DFT results

RhAl [Pm-3m], slip by 1/2[1-11] on (110) by PBEsol on r2SCAN geometries (remark: not checked against measurements) => generalised stacking fault energy at complete slip, with relaxation restricted to the normal direction 1274 mJ/m²